rhombohedral MgCaO4 in R-3, rhombohedral, P-1 chemical order, 50% hetero-pairs by LAK (remark: doubtful: it includes the strain energy of another functional's geometry) -> relative energy vs. P21/c ordering 31.62 meV/atom
tetragonal Zn2Ni4Ti3Hf3 in I4mm, tetragonal, I4mm chemical order, 78% hetero-pairs by PET-OMat-S (machine-learned potential) -> volume per atom 15.5 Å^3/atom
orthorhombic ReTiV2S8 in Pmm2, orthorhombic, Pmm2 chemical order, 0% hetero-pairs by HSE06+D3(BJ) (remark: doubtful: it includes the strain energy of another functional's geometry) -> energy difference ΔE with respect to the Pmm2 arrangement having 57% dissimilar-atom pairs -0.093 meV/atom
monoclinic SbSe2 in C2/m, monoclinic, +1% (001) biaxial strain by r2SCAN50 -> calculated E_gap 3.32 eV
PtGe3S4 in Pmmm by DFT-PBEsol -> volume per atom 17.6 Å^3/atom
tetragonal Ca2PH in P4/nmm, tetragonal by PET-OMat-S (machine-learned potential) -> volume per atom 19.1 Å^3/atom
tetragonal HfCo2Ge2 in I4/mmm, tetragonal by DFT-HSE06 -> DOS near EF (about ±0.2 eV) 0.290 states/eV per atom
hexagonal InHf4C2Sb in P-6m2, hexagonal by SevenNet-l3i5 (machine-learned potential) (remark: without LO-TO splitting) -> ω_max(Γ) 502 cm-1
tetragonal Co5Y2P2 in P4/mmm, tetragonal, -1.5% (001) biaxial strain by optB86b-vdW -> total magnetic moment per atom 0.04 Bohr magnetons per atom
rhombohedral TmCsO2 in R-3m, rhombohedral by DFT-PBEsol -> DOS near EF (about ±0.2 eV) 1.504 states/eV per atom, Fermi velocity averaged over the Fermi surface 0.341 10⁵ m/s, spin polarisation near the Fermi level -100 %, isotropic shear modulus μ (Hill approximation) 41.30 GPa, Hill-averaged Young's modulus 106.5 GPa, elastic stiffness coefficient c11 165.1 GPa
orthorhombic Co2LaP in Cmmm, orthorhombic by DFT-PBEsol -> volume per atom 15.5 Å^3/atom
monoclinic PuRb2O2Cl4 in C2/m, monoclinic, +2.4% (001) biaxial strain by DFT-HSE06 -> calculated E_gap 2.90 eV
monoclinic BiSbSi2O7 in C2, monoclinic by rVV10 (remark: doubtful: it includes the strain energy of another functional's geometry) -> E_form -2.20 eV atom⁻¹
tetragonal PbNi6Ti in P4/mmm, tetragonal by DFT-PBEsol -> volume per atom 12.2 Å^3/atom
monoclinic In2Zr3S6 in C2/m, monoclinic, -2.25% (010) biaxial strain by DFT-PBEsol -> DOS near EF (about ±0.4 eV) 0.345 states/eV per atom, E(ε) − E(0) 7.567 meV/atom, half-trace of the in-plane stress tensor (compression negative) -2.412 GPa
orthorhombic Cu4LiPd7 in Pmm2, orthorhombic by DFT-PBEsol -> E_form -0.12 eV atom⁻¹
orthorhombic VZrS2 in Pmma, orthorhombic by DFT-r2SCAN -> E_form -1.41 eV atom⁻¹
Pb5CdSeTe5 in P3m1 by GFN1-xTB (tight binding) -> softest optical mode frequency at q = 0 (negative if unstable) 35.31 cm-1
WCo3 in Pm-3n by r2SCAN+SOC -> calculated E_gap 0.00 eV
rhombohedral ZnMg4S5 in R3m, rhombohedral by DFT-HSE06 -> calculated minimum direct band gap 3.929 eV
tetragonal PtLaPO in P4/nmm, tetragonal by MACE-MPA-0 (machine-learned potential) (remark: doubtful: it relaxed to a cell whose proportions differ from the given one's by over 8%) -> elastic stiffness coefficient c44 24.90 GPa, Poisson's ratio (Voigt–Reuss–Hill average) 0.344, polycrystalline longitudinal elastic wave velocity vl 4.151 km/s, vt (polycrystal) 2.022 km/s, elastic Debye temperature θD 259.1 K
trigonal GaIn5As4Sb2 in P3m1, trigonal by HISS -> calculated E_gap 0.00 eV
MgAl2O4 in R3m, -1.2% uniaxial strain along [11-20] by DFT-HSE06 -> effective mass of electrons 0.42 m₀
orthorhombic Na2SiSe3 in Cmc2_1, orthorhombic, -1% (001) biaxial strain by M08-HX -> calculated E_gap 5.20 eV